Q: What does r2SCAN meta-GGA give for tetragonal Ca2Ag3GaGe4 [P-4m2]?
A: The dip position in the reflection spectrum is 560 nm and the reflectivity at the bottom of the spectral dip is 49 %.

Task: estimate the r2SCAN meta-GGA result for orthorhombic Y2Ir2In [Immm].
Answer: dip position in the reflection spectrum 520 nm and reflectivity at the bottom of the spectral dip 40 %

Task: estimate the r2SCAN meta-GGA result for orthorhombic Mg2TaIr3 [Cmmm].
Answer: dip position in the reflection spectrum 410 nm and reflectivity at the bottom of the spectral dip 46 %

Q: What does r2SCAN meta-GGA give for tetragonal Ca2Pd4GeP3 [P-4m2]?
A: The dip position in the reflection spectrum is 410 nm and the reflectivity at the bottom of the spectral dip is 23 %.

Q: What does r2SCAN meta-GGA give for tetragonal ScMg2Cu3 [P4/mmm]?
A: The dip position in the reflection spectrum is 420 nm and the reflectivity at the bottom of the spectral dip is 41 %.

Task: estimate the r2SCAN meta-GGA result for cubic Sr3Ni4Ga4 [I-43m].
Answer: dip position in the reflection spectrum 670 nm and reflectivity at the bottom of the spectral dip 48 %

Task: estimate the r2SCAN meta-GGA result for tetragonal ZrPtCu [I4mm].
Answer: dip position in the reflection spectrum 440 nm and reflectivity at the bottom of the spectral dip 39 %

Task: estimate the r2SCAN meta-GGA result for hexagonal MgMoB4 [P6/mmm].
Answer: dip position in the reflection spectrum 570 nm and reflectivity at the bottom of the spectral dip 45 %

Task: estimate the r2SCAN meta-GGA result for rhombohedral Y2AsO [R-3m].
Answer: dip position in the reflection spectrum 720 nm and reflectivity at the bottom of the spectral dip 27 %

Task: estimate the r2SCAN meta-GGA result for orthorhombic Rh5CuAl6 [Immm].
Answer: dip position in the reflection spectrum 390 nm and reflectivity at the bottom of the spectral dip 33 %

Q: What does r2SCAN meta-GGA give for tetragonal SrPt2GaGe [P4/nmm]?
A: The dip position in the reflection spectrum is 400 nm and the reflectivity at the bottom of the spectral dip is 35 %.

Task: estimate the r2SCAN meta-GGA result for cubic ZrPdAgIn [F-43m].
Answer: dip position in the reflection spectrum 440 nm and reflectivity at the bottom of the spectral dip 36 %

Q: What does r2SCAN meta-GGA give for tetragonal PaTc2Al [P4/mmm]?
A: The dip position in the reflection spectrum is 610 nm and the reflectivity at the bottom of the spectral dip is 51 %.

Task: estimate the r2SCAN meta-GGA result for SrCaRhCu [Amm2].
Answer: dip position in the reflection spectrum 430 nm and reflectivity at the bottom of the spectral dip 43 %

Task: estimate the r2SCAN meta-GGA result for trigonal YScCu2Ge2 [P-3m1].
Answer: dip position in the reflection spectrum 400 nm and reflectivity at the bottom of the spectral dip 36 %

Task: estimate the r2SCAN meta-GGA result for Ba2ZnOsO6 [Fm-3m].
Answer: dip position in the reflection spectrum 390 nm and reflectivity at the bottom of the spectral dip 21 %

Task: estimate the r2SCAN meta-GGA result for hexagonal Ba2Sr3Al5Sn [P-6m2].
Answer: dip position in the reflection spectrum 460 nm and reflectivity at the bottom of the spectral dip 45 %

Task: estimate the r2SCAN meta-GGA result for hexagonal ZrCuGa [P6_3/mmc].
Answer: dip position in the reflection spectrum 460 nm and reflectivity at the bottom of the spectral dip 39 %

Q: What does r2SCAN meta-GGA give for NiZn3 [I4/mmm]?
A: The dip position in the reflection spectrum is 670 nm and the reflectivity at the bottom of the spectral dip is 47 %.

Task: estimate the r2SCAN meta-GGA result for hollandite KIr4O8 [I4/m].
Answer: dip position in the reflection spectrum 570 nm and reflectivity at the bottom of the spectral dip 13 %

Q: What does r2SCAN meta-GGA give for SrIrIn [C2/m]?
A: The dip position in the reflection spectrum is 740 nm and the reflectivity at the bottom of the spectral dip is 44 %.

Q: What does r2SCAN+rVV10 give for cubic Ca6Sn2NS [Fm-3m]?
A: The dip position in the reflection spectrum is 460 nm and the reflectivity at the bottom of the spectral dip is 30 %.

Task: estimate the r2SCAN meta-GGA result for Sc4Rh7Sb6 [Im-3m].
Answer: dip position in the reflection spectrum 470 nm and reflectivity at the bottom of the spectral dip 44 %

Task: estimate the r2SCAN meta-GGA result for trigonal Ca3YAl8 [P3m1].
Answer: dip position in the reflection spectrum 630 nm and reflectivity at the bottom of the spectral dip 56 %